Simulation summary

DFT (r2SCAN) gives Ga3AlBAs5 [Imm2] a formation energy of -0.30 eV atom⁻¹.
DFT (PBEsol) predicts that Ta3Nb4C7 [R-3m] has a formation energy of -0.66 eV atom⁻¹.
DFT (PBEsol) predicts that Y3AuZn2 [P-3m1] has a formation energy of -0.53 eV atom⁻¹.
PBEsol+SOC gives CsGaH4 [Pnma] (remark: doubtful: it includes the strain energy of another functional's geometry) a formation energy of -0.22 eV atom⁻¹.